Computed values

## tantalum diantimonide (TaSb$_{2}$) (C2/m)
r2SCAN results
Ta 5d PDOS per atom integrated over occupied states: 4.2
centroid of the occupied Ta 5d PDOS (E$_{F}$ = 0): -2.48 eV
Sb 5s PDOS per atom integrated over occupied states: 1.6
centroid of the occupied Sb 5s PDOS (E$_{F}$ = 0): -9.71 eV
Sb 5p PDOS per atom integrated over occupied states: 3.4
centroid of the occupied Sb 5p PDOS (E$_{F}$ = 0): -3.45 eV

## Ge2 Pt3 Sn2 (C2/m)
r2SCAN results
Ge 4s PDOS per atom integrated over occupied states: 1.5
centroid of the occupied Ge 4s PDOS (E$_{F}$ = 0): -8.84 eV
Ge 4p PDOS per atom integrated over occupied states: 2.5
centroid of the occupied Ge 4p PDOS (E$_{F}$ = 0): -4.10 eV

## Au3 Pt1 Sr6 (P2$_{1}$/c)
r2SCAN results
Pt 5d PDOS per atom integrated over occupied states: 9.6
centroid of the occupied Pt 5d PDOS (E$_{F}$ = 0): -2.96 eV
Au 5d PDOS per atom integrated over occupied states: 9.9
centroid of the occupied Au 5d PDOS (E$_{F}$ = 0): -4.58 eV

## Hf1 N4 Ta2 (Cmcm)
r2SCAN results
Hf 5d PDOS per atom integrated over occupied states: 2.0
centroid of the occupied Hf 5d PDOS (E$_{F}$ = 0): -5.52 eV
Ta 5d PDOS per atom integrated over occupied states: 2.9
centroid of the occupied Ta 5d PDOS (E$_{F}$ = 0): -5.30 eV
N 2p PDOS per atom integrated over occupied states: 4.2
centroid of the occupied N 2p PDOS (E$_{F}$ = 0): -5.42 eV

## Ge2 La5 Ru3 (I2$_{1}$3)
r2SCAN results
La 5d PDOS per atom integrated over occupied states: 2.2
centroid of the occupied La 5d PDOS (E$_{F}$ = 0): -2.13 eV
La 4f PDOS per atom integrated over occupied states: 0.2
centroid of the occupied La 4f PDOS (E$_{F}$ = 0): -1.60 eV
Ru 4d PDOS per atom integrated over occupied states: 7.4
centroid of the occupied Ru 4d PDOS (E$_{F}$ = 0): -2.16 eV

## AuC3NH5Cl (P21/m)
r²SCAN+rVV10 results
N 2p PDOS per atom integrated over occupied states: 3.2
barycentre of the filled part of the N 2p band referenced to the valence band edge E$_{v}$: -5.01 eV
H 1s PDOS per atom integrated over occupied states: 0.7
barycentre of the filled part of the H 1s band referenced to the valence band edge E$_{v}$: -5.42 eV
Au 5d PDOS per atom integrated over occupied states: 9.5
barycentre of the filled part of the Au 5d band referenced to the valence band edge E$_{v}$: -2.38 eV

## Ge4 La2 Ta3 (P2$_{1}$/c)
r2SCAN results
La 5d PDOS per atom integrated over occupied states: 2.4
centroid of the occupied La 5d PDOS (E$_{F}$ = 0): -2.56 eV
La 4f PDOS per atom integrated over occupied states: 0.2
centroid of the occupied La 4f PDOS (E$_{F}$ = 0): -1.79 eV
Ta 5d PDOS per atom integrated over occupied states: 4.0
centroid of the occupied Ta 5d PDOS (E$_{F}$ = 0): -2.05 eV

## O11 Ta2 W2 (R-3m)
r²SCAN+rVV10 results
Ta 5d PDOS per atom integrated over occupied states: 2.2
barycentre of the filled part of the Ta 5d band referenced to the valence band edge E$_{v}$: -3.70 eV
W 5d PDOS per atom integrated over occupied states: 3.1
barycentre of the filled part of the W 5d band referenced to the valence band edge E$_{v}$: -3.63 eV
O 2p PDOS per atom integrated over occupied states: 4.8
barycentre of the filled part of the O 2p band referenced to the valence band edge E$_{v}$: -2.19 eV

## Ba1 F5 I1 Sn2 (Pmma)
r2SCAN results
Ba 5p PDOS per atom integrated over occupied states: 5.9
barycentre of the filled part of the Ba 5p band referenced to the valence band edge E$_{v}$: -11.63 eV
Sn 5s PDOS per atom integrated over occupied states: 1.8
barycentre of the filled part of the Sn 5s band referenced to the valence band edge E$_{v}$: -4.20 eV
Sn 5p PDOS per atom integrated over occupied states: 1.0
barycentre of the filled part of the Sn 5p band referenced to the valence band edge E$_{v}$: -3.99 eV

## Bi1 Cl8 Co2 Rb1 (R-3)
r²SCAN+U+rVV10 results
Rb 4p PDOS per atom integrated over occupied states: 6.0
barycentre of the filled part of the Rb 4p band referenced to the valence band edge E$_{v}$: -9.06 eV
Bi 6s PDOS per atom integrated over occupied states: 2.0
barycentre of the filled part of the Bi 6s band referenced to the valence band edge E$_{v}$: -9.40 eV
Bi 6p PDOS per atom integrated over occupied states: 1.8
Co 3d PDOS per atom integrated over occupied states: 7.2

## Ga2 S1 Se1 Te1 (Cc)
r²SCAN+rVV10 results
Ga 4s PDOS per atom integrated over occupied states: 1.0
barycentre of the filled part of the Ga 4s band referenced to the valence band edge E$_{v}$: -7.11 eV
Ga 4p PDOS per atom integrated over occupied states: 1.8
Te 5s PDOS per atom integrated over occupied states: 1.7
barycentre of the filled part of the Te 5s band referenced to the valence band edge E$_{v}$: -10.63 eV
Te 5p PDOS per atom integrated over occupied states: 4.2

## Mn1 Na2 Rh2 Se6 (C2/m)
r2SCAN results
Mn 3d PDOS per atom integrated over occupied states: 5.3
barycentre of the filled part of the Mn 3d band referenced to the valence band edge E$_{v}$: -3.33 eV
Rh 4d PDOS per atom integrated over occupied states: 7.9
barycentre of the filled part of the Rh 4d band referenced to the valence band edge E$_{v}$: -2.23 eV
Se 4p PDOS per atom integrated over occupied states: 4.6
barycentre of the filled part of the Se 4p band referenced to the valence band edge E$_{v}$: -2.91 eV

## Ga3 La2 Ni1 Pd4 (P-4m2)
r2SCAN results
Pd 4d PDOS per atom integrated over occupied states: 9.2
centroid of the occupied Pd 4d PDOS (E$_{F}$ = 0): -3.48 eV
Ga 4s PDOS per atom integrated over occupied states: 1.2
centroid of the occupied Ga 4s PDOS (E$_{F}$ = 0): -6.68 eV
Ga 4p PDOS per atom integrated over occupied states: 2.1
centroid of the occupied Ga 4p PDOS (E$_{F}$ = 0): -2.75 eV

## Ge1 Ni4 P3 Sr2 (P4mm)
r2SCAN results
P 3p PDOS per atom integrated over occupied states: 4.1
centroid of the occupied P 3p PDOS (E$_{F}$ = 0): -4.11 eV

## Ga3 Mg1 Y2 Zn4 (P-4m2)
r2SCAN results
Ga 4p PDOS per atom integrated over occupied states: 3.2
centroid of the occupied Ga 4p PDOS (E$_{F}$ = 0): -2.71 eV

## CaLaPt10Sb2 (R-3)
r2SCAN results
Sb 5s PDOS per atom integrated over occupied states: 1.6
centroid of the occupied Sb 5s PDOS (E$_{F}$ = 0): -10.14 eV
Sb 5p PDOS per atom integrated over occupied states: 3.2
centroid of the occupied Sb 5p PDOS (E$_{F}$ = 0): -4.66 eV

## In1 Rh2 Y1 (P4/mmm)
r2SCAN results
Y 4d PDOS per atom integrated over occupied states: 2.0
centroid of the occupied Y 4d PDOS (E$_{F}$ = 0): -2.53 eV
Rh 4d PDOS per atom integrated over occupied states: 8.4
centroid of the occupied Rh 4d PDOS (E$_{F}$ = 0): -2.35 eV
In 5s PDOS per atom integrated over occupied states: 1.0
centroid of the occupied In 5s PDOS (E$_{F}$ = 0): -6.54 eV

## C$_{2}$H$_{8}$CuMoN$_{2}$O$_{4}$ (P2$_{1}$/c)
r²SCAN+rVV10 results
N 2p PDOS per atom integrated over occupied states: 4.1
barycentre of the filled part of the N 2p band referenced to the valence band edge E$_{v}$: -5.81 eV
H 1s PDOS per atom integrated over occupied states: 0.6
barycentre of the filled part of the H 1s band referenced to the valence band edge E$_{v}$: -6.24 eV
Cu 3d PDOS per atom integrated over occupied states: 9.2
barycentre of the filled part of the Cu 3d band referenced to the valence band edge E$_{v}$: -1.94 eV

## Ba1 Be2 F8 Mg1 (C2/m)
r2SCAN results
Ba 5p PDOS per atom integrated over occupied states: 5.9
barycentre of the filled part of the Ba 5p band referenced to the valence band edge E$_{v}$: -8.78 eV
F 2p PDOS per atom integrated over occupied states: 5.7
barycentre of the filled part of the F 2p band referenced to the valence band edge E$_{v}$: -1.69 eV

## C2 In1 V4 Zn1 (P-6m2)
r2SCAN results
In 5p PDOS per atom integrated over occupied states: 2.3
centroid of the occupied In 5p PDOS (E$_{F}$ = 0): -3.90 eV
C 2p PDOS per atom integrated over occupied states: 3.3
centroid of the occupied C 2p PDOS (E$_{F}$ = 0): -4.59 eV

## Co3 Ti7 (P6$_{3}$mc)
r2SCAN results
Ti 3d PDOS per atom integrated over occupied states: 2.9
centroid of the occupied Ti 3d PDOS (E$_{F}$ = 0): -1.57 eV
Co 3d PDOS per atom integrated over occupied states: 7.9
centroid of the occupied Co 3d PDOS (E$_{F}$ = 0): -2.21 eV

## Au4 In3 Si1 (Pmm2)
r2SCAN results
Si 3p PDOS per atom integrated over occupied states: 2.7
centroid of the occupied Si 3p PDOS (E$_{F}$ = 0): -3.71 eV

## K2 Mn2 O21 P6 Sr3 (P2$_{1}$)
r²SCAN+U results
O 2p PDOS per atom integrated over occupied states: 5.1
barycentre of the filled part of the O 2p band referenced to the valence band edge E$_{v}$: -3.69 eV

## Ca1 Ga1 Pt1 (Pnma)
r2SCAN results
Pt 5d PDOS per atom integrated over occupied states: 9.2
centroid of the occupied Pt 5d PDOS (E$_{F}$ = 0): -3.37 eV
Ga 4s PDOS per atom integrated over occupied states: 1.4
centroid of the occupied Ga 4s PDOS (E$_{F}$ = 0): -6.49 eV
Ga 4p PDOS per atom integrated over occupied states: 2.5
centroid of the occupied Ga 4p PDOS (E$_{F}$ = 0): -2.93 eV

## lead (Pb) (Fm-3m)
r2SCAN results
Pb 6s PDOS per atom integrated over occupied states: 1.8
centroid of the occupied Pb 6s PDOS (E$_{F}$ = 0): -8.23 eV
Pb 6p PDOS per atom integrated over occupied states: 2.1
centroid of the occupied Pb 6p PDOS (E$_{F}$ = 0): -2.76 eV

## Tl2GaCl3 (Immm)
r²SCAN+rVV10 results
Tl 6s PDOS per atom integrated over occupied states: 1.9
barycentre of the filled part of the Tl 6s band referenced to the valence band edge E$_{v}$: -3.95 eV
Tl 6p PDOS per atom integrated over occupied states: 0.8
Ga 4s PDOS per atom integrated over occupied states: 1.9
barycentre of the filled part of the Ga 4s band referenced to the valence band edge E$_{v}$: -3.04 eV
Ga 4p PDOS per atom integrated over occupied states: 0.8

## Ge2 Y3 Zn9 (Immm)
r2SCAN results
Ge 4p PDOS per atom integrated over occupied states: 3.8
centroid of the occupied Ge 4p PDOS (E$_{F}$ = 0): -3.31 eV

## Ga4 La3 Pt2 (C2/m)
r2SCAN results
Ga 4s PDOS per atom integrated over occupied states: 1.1
centroid of the occupied Ga 4s PDOS (E$_{F}$ = 0): -6.25 eV
Ga 4p PDOS per atom integrated over occupied states: 2.1
centroid of the occupied Ga 4p PDOS (E$_{F}$ = 0): -2.24 eV

## Ba1 Bi1 Cd1 K2 Sb1 (Pmc2$_{1}$)
r²SCAN+rVV10 results
Bi 6s PDOS per atom integrated over occupied states: 1.8
barycentre of the filled part of the Bi 6s band referenced to the valence band edge E$_{v}$: -9.97 eV
Bi 6p PDOS per atom integrated over occupied states: 4.7
barycentre of the filled part of the Bi 6p band referenced to the valence band edge E$_{v}$: -1.15 eV
Sb 5s PDOS per atom integrated over occupied states: 1.8
barycentre of the filled part of the Sb 5s band referenced to the valence band edge E$_{v}$: -8.21 eV

## Ga1 Hf2 Nb1 (P4/mmm)
r2SCAN results
Ga 4p PDOS per atom integrated over occupied states: 2.4
centroid of the occupied Ga 4p PDOS (E$_{F}$ = 0): -2.41 eV

## Ba1 Cd1 I4 (I4$_{1}$/amd)
r²SCAN+rVV10 results
Ba 5p PDOS per atom integrated over occupied states: 6.0
barycentre of the filled part of the Ba 5p band referenced to the valence band edge E$_{v}$: -12.20 eV
Cd 4d PDOS per atom integrated over occupied states: 10
barycentre of the filled part of the Cd 4d band referenced to the valence band edge E$_{v}$: -7.50 eV
I 5p PDOS per atom integrated over occupied states: 5.7
barycentre of the filled part of the I 5p band referenced to the valence band edge E$_{v}$: -0.99 eV

## Cs1 F9 Te2 (P-1)
r²SCAN+rVV10 results
Cs 5p PDOS per atom integrated over occupied states: 6.0
barycentre of the filled part of the Cs 5p band referenced to the valence band edge E$_{v}$: -4.84 eV
Te 5s PDOS per atom integrated over occupied states: 1.6
barycentre of the filled part of the Te 5s band referenced to the valence band edge E$_{v}$: -7.46 eV
Te 5p PDOS per atom integrated over occupied states: 1.5
barycentre of the filled part of the Te 5p band referenced to the valence band edge E$_{v}$: -4.52 eV